When orthorhombic MoIrSi (Pnma, #62) is calculated with DFT-r2SCAN, the v$_{F}$ is 2.30 10⁵ m/s.